Computed values

[DFT (PBEsol)] AgBO₄Zn₂ in #121: elastic-constant Debye temperature T_D = 413.5 K
[DFT (r2SCAN)] Pt₄TaZn₃ in #123, Ga atom occupying a Zn lattice site (Ga_{Zn}) (site 2 of 2), 16.7% Ga-doped: N(E) within ~0.4 eV of E_F = 0.332 states/eV per atom
[DFT (PBEsol)] FNaO₄SZn in #15, Se atom occupying an O lattice site (Se_{O}) (site 2 of 2), on 1 of 16 sublattice sites: substitution energy = 3.47 eV
[AM05] B-type yttrium(III) oxide, Cd atom occupying an Y lattice site (Cd_{Y}) (site 1 of 3), on 1 of 18 sublattice sites (remark: doubtful: it includes the strain energy of another functional's geometry): substitution energy = 8.08 eV
[optPBE-vdW] Co₄RhTi in #216, neutral antisite Rh on the Ti sublattice (Rh_{Ti}), 24-site supercell (remark: doubtful): N(E) within ~0.4 eV of E_F = 1.317 states/eV per atom, DOS spin polarization near E_F = -57.04 %, total spin moment per cell = 27 Bohr magnetons, largest local spin magnetic moment μ_spin = 1.628 Bohr magnetons
[BEEF-vdW] Zr4AlC2Sb in P-6m2, neutral Zr-on-Sb antisite, 32-atom cell, from the pure elements (remark: doubtful: it includes the strain energy of another functional's geometry): defect formation enthalpy ΔH_f = 1.63 eV
[r²SCAN+rVV10] SrFeRhAs2 in I-4m2, (100) surface, 4.0 Å film (remark: doubtful): N(E) within ~0.2 eV of E_F = 0.580 states/eV per atom, DOS spin polarization near E_F = -34.35 %
[mBEEF] Al₂CaMgZn₂ in #164, Ag atom occupying a Zn lattice site (Ag_{Zn}), on 1 of 12 sublattice sites: N(E) within ~0.4 eV of E_F = 0.367 states/eV per atom